Computed values

Compound & Symmetry & Method & Result \\
\hline
Au1 Mn2 N1 Rh1 & P4/mmm & r2SCAN & mean Bader atomic volume of manganese 10.2 Å3; mean Bader atomic volume of rhodium 15.0 Å3; mean Bader atomic volume of gold 21.1 Å3; mean Bader atomic volume of nitrogen 8.9 Å3 \\
Cu1 Gd2 Ni2 & Immm & r2SCAN & unscreened plasma energy of the conduction electrons 3.82 eV; lowest unscreened intraband plasma energy over electric-field directions 3.37 eV; lowest plasmon energy 12.89 eV; LSPR quality factor −ε′/ε″ (λ = 633 nm) 0.06; percentage of solar radiation absorbed by an opaque slab 42 %; visible light transmission (VLT) through a 10 nm film 23 % \\
B1 Ge1 Mo2 & P63/mmc & r2SCAN & computed energy band gap 0.00 eV \\
Np3 O12 Rb2 Zr1 & R-3m & r2SCAN+U & net magnetic moment μ 0.00 μ_B/atom \\
Ir5 Mo3 & Amm2 & r2SCAN & R(450 nm) 63 %; R(550 nm) 61 %; R(633 nm) 62 %; R(650 nm) 62 % \\
YWN3 & Ama2 & r2SCAN & modulus of elasticity in shear 67.2 GPa; Young modulus 173 GPa; Poisson's ratio 0.28; crystal density 7.07 g/cm3; B 127 GPa; universal anisotropy factor AU 0.87 \\
Cr1 Mn1 Zn1 & Imm2 & r2SCAN & C44 101 GPa; C55 83.7 GPa; C66 113 GPa \\
F8 Na6 V1 & Fm-3m & r2SCAN+U & density of states effective mass for electrons 0.37 m_0; effective density of states in the conduction band at 300 K 5.6e+18 per cm³; energy distance to the next-lowest conduction band with the same spin orientation 2.09 eV; separation between the spin-up and spin-down conduction band minima 0.16 eV; hole density-of-states effective mass 42 m_0; effective density of states for holes at T = 300 K 6.8e+21 per cm³ \\
Ba2 Pt1 & R-3m & r2SCAN+rVV10 & Bader partial charge averaged over Ba sites 0.88 e; Bader partial charge averaged over Pt sites -1.75 e \\
Sc2PtSi & P21/m & r2SCAN & C44 75.0 GPa; C55 47.0 GPa; C66 84.3 GPa; C15 18.5 GPa; C25 -1.2 GPa; C35 3.3 GPa \\
Ca1 Pb1 Sr1 & Pnma & r2SCAN & hole eff. mass (a direction) 0.17 m_0; effective mass of holes in the b direction 1.6 m_0; effective mass of holes in the c direction 2.0 m_0 \\
Cr12 Ga2 Mn3 Se24 & I-4m2 & r2SCAN & effective density of states for holes at T = 300 K 1e+20 per cm³; VB1–VB2 splitting in the spin channel of the VBM 0.00 eV; absolute energy difference between the majority- and minority-spin VBMs 0.47 eV \\
In3 Mg1 Te8 Y3 & R-3m & r2SCAN+rVV10 & Vzz(In) 2.22 ×10²¹ V/m²; In-site field-gradient asymmetry parameter 0.45; size of the In NMR quadrupolar coupling CQ 41.3 MHz; highest NQR transition frequency for In 6.78 MHz \\
Li1 O4 Rb1 Te1 & I-4 & r2SCAN & E_hull 39 meV per atom; atomisation energy per atom 3.84 eV/atom; crystal density 3.64 g/cm3; ΔEf with SOC -1.550 eV/atom \\
C1 P3 Se4 Y8 & R-3m & r2SCAN & Drude plasma frequency 3.82 eV; vF,rms 6.47 ×10⁵ m/s; resistivity–mean free path product (ρλ) 22.6 ×10⁻¹⁶ Ω m²; minimum plasma frequency 3.26 eV; Drude plasma energy (maximum over directions) 4.07 eV; ρλ along the most favorable axis 20.2 ×10⁻¹⁶ Ω m² \\
Al2 Fe1 Ir2 Ni1 Ti2 & P-4m2 & r2SCAN & Bader partial charge averaged over Ti sites 1.50 e; Bader partial charge averaged over Fe sites -0.59 e; Bader partial charge averaged over Ni sites -0.72 e; Bader partial charge averaged over Ir sites -2.81 e; Bader partial charge averaged over Al sites 1.97 e \\
Cl9 Cs1 Sb2 Tl2 & P-3m1 & HSE06 & computed energy band gap 2.67 eV \\
Co1 Cu1 K1 Se3 & P21/m & r2SCAN & C_abs/V of a small sphere in water (400–700 nm) 19 μm²/μm³; C_abs/V of a small sphere in water (700–1350 nm) 5.0 μm²/μm³ \\
Fe2 Ir6 Rh1 & P-1 & r2SCAN & net magnetic moment μ 0.00 μ_B/atom \\
B1 Li1 O5 U1 & P21/c & r2SCAN & electron effective mass m* 24.00 m_0 \\
Ni1 Sb2 Sc1 & P4/nmm & r2SCAN & Fermi-level DOS projected onto Sc 3d orbitals (per eV per Sc atom) 0.70; Fermi-level DOS projected onto Ni 3d orbitals (per eV per Ni atom) 0.73; Fermi-level DOS projected onto Sb 5s orbitals (per eV per Sb atom) 0.032; Fermi-level DOS projected onto Sb 5p orbitals (per eV per Sb atom) 0.37 \\
Mg5 Sb1 Y6 & Cmmm & r2SCAN & Fermi-level DOS projected onto Y 4d orbitals (per eV per Y atom) 1.23; Fermi-level DOS projected onto Sb 5s orbitals (per eV per Sb atom) 0.006; Fermi-level DOS projected onto Sb 5p orbitals (per eV per Sb atom) 0.15 \\
Ti4NbFe5 & P4/mmm & r2SCAN & Vzz(Nb) 1.70 ×10²¹ V/m²; Nb-site field-gradient asymmetry parameter 0.83; size of the Nb NMR quadrupolar coupling CQ 13.2 MHz; highest NQR transition frequency for Nb 2.07 MHz \\
Co1 H1 Pt1 V2 & P4/mmm & r2SCAN & mean Bader atomic volume of vanadium 9.4 Å3; mean Bader atomic volume of cobalt 11.2 Å3; mean Bader atomic volume of platinum 20.1 Å3; mean Bader atomic volume of hydrogen 3.7 Å3 \\